Calculations on a shorted capacitor of wurtzite Al0.67Sc0.33N (0001) between Mo(110) electrodes (10 cation planes thick, ordered alloy with zigzag chains of the rarer cation, bcc Mo strained to fit the film, abrupt single-domain model) with PBEsol on r²SCAN+rVV10 geometries (remark: the same calculation in HSE06 missed its lab check) yield a conduction-band offset from the electrode Fermi level (P away from the interface) of 0.80 eV, an electron Schottky barrier height with polarization pointing toward the interface of 1.17 eV, a hole Schottky barrier height with polarization pointing away from the interface of 2.04 eV and a hole SBH at the interface on the head side of the polarization vector of 1.68 eV. With LDA on r²SCAN+rVV10 geometries, we obtain for a shorted capacitor of tetragonal (P4mm) PbTiO3 (001) between VN(001) electrodes (17 cation planes thick, ending in PbO, rock-salt VN strained to fit the film, abrupt single-domain model) (remark: the same calculation in HSE06 missed its lab check; the electrode is strained by up to 5.3%; carriers spilled into the film in r2SCAN+rVV10, so barriers and fields reflect a pinned band edge, not the interface) a conduction-band offset from the electrode Fermi level (P away from the interface) of -0.11 eV, an electron Schottky barrier height with polarization pointing toward the interface of -0.05 eV, a hole Schottky barrier height with polarization pointing away from the interface of 1.77 eV and a hole SBH at the interface on the head side of the polarization vector of 1.71 eV. With LDA on r²SCAN+rVV10 geometries, we obtain for a shorted capacitor of polar (Pca21) Hf0.5Zr0.5O2 (001) between Ti-ended TiN(111) electrodes (8 cation planes thick, ordered alloy, at -1% biaxial strain, rock-salt TiN strained to fit the film, abrupt single-domain model, polarization counted from cubic fluorite) (remark: the same calculation in HSE06 missed its lab check) a conduction-band offset from the electrode Fermi level (P away from the interface) of 0.83 eV, an electron Schottky barrier height with polarization pointing toward the interface of 0.75 eV, a hole Schottky barrier height with polarization pointing away from the interface of 3.19 eV and a hole SBH at the interface on the head side of the polarization vector of 3.27 eV. With LDA on r²SCAN+rVV10 geometries, we obtain for a polar tetragonal (P4mm) PbTiO3(001) slab between the (001) faces of two short-circuited platinum electrodes (17 cation planes thick, ending in TiO2, fcc Pt strained to fit the film, abrupt single-domain model, with Zr in place of all the outermost cations at its top interface, polarized away from the top interface) (remark: the same calculation in HSE06 missed its lab check) a conduction-band offset from the electrode Fermi level (P away from the interface) of 0.35 eV, an electron Schottky barrier height with polarization pointing toward the interface of 0.30 eV, a hole Schottky barrier height with polarization pointing away from the interface of 1.29 eV and a hole SBH at the interface on the head side of the polarization vector of 1.34 eV. Calculations on a wurtzite GaN(0001) film sandwiched between Ta-terminated TaN(111) electrodes under short-circuit conditions (8 cation layers thick, rock-salt TaN strained to match the film, single domain) with HSE06 band edges on the r²SCAN+rVV10 line-up (remark: this method missed its lab check; an interface reacted; a band edge is near the Fermi level in r2SCAN+rVV10, so carriers may spill into the film; in GaN, electron barriers came out too high and hole barriers too low) yield a conduction-band offset from the electrode Fermi level (P away from the interface) of 0.91 eV, an electron Schottky barrier height with polarization pointing toward the interface of 0.49 eV, a hole Schottky barrier height with polarization pointing away from the interface of 2.37 eV and a hole SBH at the interface on the head side of the polarization vector of 2.79 eV. With PBEsol on r²SCAN+rVV10 geometries, we obtain for a shorted capacitor of polar (Pca21) Hf0.5Zr0.5O2 (111) between Ru(0001) electrodes (6 cation planes thick, ordered alloy, hcp Ru strained to fit the film, abrupt single-domain model, polarization counted from cubic fluorite, with 1/2 O added and 1/2 H added for each outermost cation at its top interface, polarized toward the top interface) (remark: the same calculation in HSE06 missed its lab check; the film became distorted at an interface) a conduction-band offset from the electrode Fermi level (P away from the interface) of 1.71 eV, an electron Schottky barrier height with polarization pointing toward the interface of 2.28 eV, a hole Schottky barrier height with polarization pointing away from the interface of 2.37 eV and a hole SBH at the interface on the head side of the polarization vector of 1.80 eV. With LDA on r²SCAN+rVV10 geometries, we obtain for a short-circuited Pt(111)/wurtzite Al0.67Sc0.33N(0001)/Pt(111) capacitor (8 cation planes thick, ordered alloy with zigzag chains of the rarer cation, fcc Pt strained to fit the film, abrupt single-domain model, with 1/3 N removed for each outermost cation at its top interface, polarized away from the top interface) (remark: the same calculation in HSE06 missed its lab check) a conduction-band offset from the electrode Fermi level (P away from the interface) of 1.31 eV, an electron Schottky barrier height with polarization pointing toward the interface of 1.84 eV, a hole Schottky barrier height with polarization pointing away from the interface of 1.52 eV and a hole SBH at the interface on the head side of the polarization vector of 0.99 eV. With RPBE on r²SCAN+rVV10 geometries, we obtain for a P4mm PbTiO3(001) ferroelectric capacitor with RuO2-terminated SrRuO3(001) top and bottom electrodes in short circuit (film: 17 cation layers, termination: PbO, electrodes: SrRuO3 (cubic perovskite) strained to the film, model: abrupt single-domain) (remark: the same calculation in HSE06 missed its lab check; a band edge is near the Fermi level in r2SCAN+rVV10, so carriers may spill into the film) a conduction-band offset from the electrode Fermi level (P away from the interface) of 1.12 eV, an electron Schottky barrier height with polarization pointing toward the interface of -0.10 eV, a hole Schottky barrier height with polarization pointing away from the interface of 0.61 eV and a hole SBH at the interface on the head side of the polarization vector of 1.82 eV. With PBEsol on r²SCAN+rVV10 geometries, we obtain for a short-circuited Mo(110)/wurtzite AlN(0001)/Mo(110) capacitor (t_FE = 6 cation layers, Mo (bcc) strained to the FE, abrupt interfaces, single domain) (remark: the same calculation in HSE06 missed its lab check; the film is so thin that its interfaces distort its middle) a conduction-band offset from the electrode Fermi level (P away from the interface) of 1.85 eV, an electron Schottky barrier height with polarization pointing toward the interface of 2.45 eV, a hole Schottky barrier height with polarization pointing away from the interface of 2.40 eV and a hole SBH at the interface on the head side of the polarization vector of 1.79 eV. Calculations on a short-circuited Mo(110)/Hf0.5Zr0.5O2(001)/Mo(110) capacitor with a polar Pca2_1 film (8 cation planes thick, ordered alloy, bcc Mo strained to fit the film, abrupt single-domain model, polarization counted from cubic fluorite, with 1 O removed for each outermost cation at its top interface, polarized toward the top interface) with PBEsol with a finer k-mesh on r²SCAN+rVV10 geometries (remark: the same calculation in HSE06 missed its lab check) yield a conduction-band offset from the electrode Fermi level (P away from the interface) of 1.24 eV, an electron Schottky barrier height with polarization pointing toward the interface of 0.35 eV, a hole Schottky barrier height with polarization pointing away from the interface of 2.76 eV and a hole SBH at the interface on the head side of the polarization vector of 3.66 eV. With TASK on r²SCAN+rVV10 geometries, we obtain for a polar tetragonal (P4mm) BaTiO3(001) slab between the (001) faces of two short-circuited gold electrodes (17 cation planes thick, ending in BaO, fcc Au strained to fit the film, abrupt single-domain model) (remark: the same calculation in HSE06 missed its lab check) a conduction-band offset from the electrode Fermi level (P away from the interface) of 1.69 eV, an electron Schottky barrier height with polarization pointing toward the interface of 1.14 eV, a hole Schottky barrier height with polarization pointing away from the interface of 0.93 eV and a hole SBH at the interface on the head side of the polarization vector of 1.47 eV. Calculations on a shorted capacitor of polar (Pca21) HfO2 (001) between W-ended WN(0001) electrodes (8 cation planes thick, NiAs-type WN strained to fit the film, abrupt single-domain model, polarization counted from cubic fluorite) with RPBE on r²SCAN+rVV10 geometries (remark: the same calculation in HSE06 missed its lab check; the electrode is strained by up to 6.7%) yield a conduction-band offset from the electrode Fermi level (P away from the interface) of 1.51 eV, an electron Schottky barrier height with polarization pointing toward the interface of 1.91 eV, a hole Schottky barrier height with polarization pointing away from the interface of 3.06 eV and a hole SBH at the interface on the head side of the polarization vector of 2.66 eV. With PBEsol with a finer k-mesh on r²SCAN+rVV10 geometries, we obtain for a shorted capacitor of tetragonal (P4mm) BaTiO3 (001) between Ag(001) electrodes (17 cation planes thick, ending in BaO, fcc Ag strained to fit the film, abrupt single-domain model) (remark: the same calculation in HSE06 missed its lab check; sensitive to the k-mesh) a conduction-band offset from the electrode Fermi level (P away from the interface) of 1.18 eV, an electron Schottky barrier height with polarization pointing toward the interface of 0.50 eV, a hole Schottky barrier height with polarization pointing away from the interface of 0.62 eV and a hole SBH at the interface on the head side of the polarization vector of 1.31 eV. With TASK on r²SCAN+rVV10 geometries, we obtain for a shorted ferroelectric capacitor whose RuO2(110) electrodes meet the P4mm BaTiO3(001) film with their O planes (11 cation planes thick, ending in TiO2, rutile RuO2 strained to fit the film, abrupt single-domain model) (remark: the same calculation in HSE06 missed its lab check; sensitive to spin) a conduction-band offset from the electrode Fermi level (P away from the interface) of 1.27 eV, an electron Schottky barrier height with polarization pointing toward the interface of 1.26 eV, a hole Schottky barrier height with polarization pointing away from the interface of 1.31 eV and a hole SBH at the interface on the head side of the polarization vector of 1.32 eV. Calculations on a P4mm BaTiO3(001) ferroelectric capacitor with RuO2-terminated SrRuO3(001) top and bottom electrodes in short circuit (17 cation planes thick, ending in BaO, cubic perovskite SrRuO3 strained to fit the film, abrupt single-domain model, with Ca in place of all the outermost cations at its top interface, polarized toward the top interface) with TASK on r²SCAN+rVV10 geometries (remark: the same calculation in HSE06 missed its lab check; sensitive to spin) yield a conduction-band offset from the electrode Fermi level (P away from the interface) of 1.32 eV, an electron Schottky barrier height with polarization pointing toward the interface of 0.49 eV, a hole Schottky barrier height with polarization pointing away from the interface of 1.28 eV and a hole SBH at the interface on the head side of the polarization vector of 2.11 eV. Calculations on a P4mm KNbO3(001) ferroelectric capacitor with SrO-terminated SrNbO3(001) top and bottom electrodes in short circuit (film: 17 cation layers, termination: NbO2, electrodes: SrNbO3 (cubic perovskite) strained to the film, model: abrupt single-domain) with TASK on r²SCAN+rVV10 geometries (remark: the same calculation in HSE06 missed its lab check; sensitive to the k-mesh; carriers spilled into the film in r2SCAN+rVV10, so barriers and fields reflect a pinned band edge, not the interface; rough, as the potential in the film isn't linear) yield a conduction-band offset from the electrode Fermi level (P away from the interface) of -0.46 eV, an electron Schottky barrier height with polarization pointing toward the interface of -0.35 eV, a hole Schottky barrier height with polarization pointing away from the interface of 2.88 eV and a hole SBH at the interface on the head side of the polarization vector of 2.77 eV.